Simulation summary

formula	case	method	result
H/Ge(100)-(2×1) at one H per dimer atom	reaction Ge-H* + SiH2Cl2 → Ge-SiH2Cl* + HCl, cell footprint 1.28 nm²	r²SCAN+rVV10	length of the new Si-Ge bond in the product 2.37 Å
clean Si(001)-(2×1)	reaction SiHCl3(g) → SiCl3* + H* (dissociative adsorption; SiCl3 goes to the Ge atom and H to the Si atom) at the two atoms of one dimer (bare Si and bare Ge), cell cross-section 2.36 nm² parallel to the surface	r²SCAN+rVV10	length of the new Si-Ge bond in the product 2.37 Å; length of the new H-Si bond in the product 1.49 Å